Simulation summary

ordered WS<sub>0.5</sub>Se<sub>1.5</sub> (P3m1), uniaxial strain ∥ [1-100]: -0.75%
functional: r²SCAN+rVV10
energy relative to the unstrained cell: 0.748 meV/atom
uniaxial stress, positive in tension: -1.567 GPa

selenium (P3<sub>1</sub>21), ε<sub>biax</sub> = +1.5% in the (0001) plane
functional: PET-MAD-S 1.6+D3(BJ) (machine-learned potential)
remark: doubtful: it relaxed to a cell whose proportions differ from the given one's by over 8%
energy relative to the unstrained cell: 0.647 meV/atom
mean in-plane stress, positive in tension: 0.229 GPa

vacancy-ordered double perovskite cesium hexachlorotellurate, ε<sub>biax</sub> = -1% in the (001) plane
functional: PET-MAD-S 1.6+D3(BJ) (machine-learned potential)
energy relative to the unstrained cell: 0.512 meV/atom
mean in-plane stress, positive in tension: -0.243 GPa

LaAgO<sub>2</sub> (R-3m), uniaxial strain ∥ [0001]: -1%
functional: DFT-PBEsol
energy relative to the unstrained cell: 0.923 meV/atom
uniaxial stress, positive in tension: -1.472 GPa

PtAg3 (Pm-3m), +1.5% biaxial strain in the (001) plane
functional: EAM (force field)
energy relative to the unstrained cell: 2.474 meV/atom
mean in-plane stress, positive in tension: 1.572 GPa

HfPdSe<sub>4</sub> (P2/m), ε<sub>biax</sub> = +2% in the (100) plane
functional: rev-vdW-DF2
energy relative to the unstrained cell: 5.157 meV/atom
mean in-plane stress, positive in tension: 1.857 GPa

YSc<sub>2</sub>InN<sub>4</sub> (I-4m2), ε<sub>biax</sub> = -1% in the (001) plane
functional: DFT-PBE
energy relative to the unstrained cell: 2.848 meV/atom
mean in-plane stress, positive in tension: -3.518 GPa

wurtzite gallium(III) nitride (P6<sub>3</sub>mc), +2.4% biaxial strain parallel to (10-10), zero out-of-plane strain
functional: Tersoff (force field)
energy relative to the unstrained cell: 18.75 meV/atom
mean in-plane stress, positive in tension: 10.44 GPa

MnFe2 (Fmmm), +1.5% shear strain between [001] and [100]
functional: SevenNet-0 (machine-learned potential)
remark: doubtful: it relaxed to a cell whose proportions differ from the given one's by over 8%
energy relative to the unstrained cell: 0.853 meV/atom
shear stress: 1.663 GPa

ordered AgIn<sub>0.5</sub>Ga<sub>0.5</sub>S<sub>2</sub> (I-4), -2.4% axial strain along [001] at fixed cross-section
functional: PET-OMat-S (machine-learned potential)
energy relative to the unstrained cell: 2.837 meV/atom
uniaxial stress, positive in tension: -1.618 GPa

ZrCo<sub>6</sub>Ge<sub>3</sub>Si<sub>3</sub> (P-6m2), uniaxial strain ∥ [1-100]: +0.8%
functional: MACE-MPA-0 (machine-learned potential)
energy relative to the unstrained cell: 0.617 meV/atom
uniaxial stress, positive in tension: 1.925 GPa

Y<sub>2</sub>GeSnO<sub>7</sub> (Cm), ε<sub>biax</sub> = -2.25% in the (010) plane
functional: PET-OMat-S (machine-learned potential)
energy relative to the unstrained cell: 7.683 meV/atom
mean in-plane stress, positive in tension: -3.528 GPa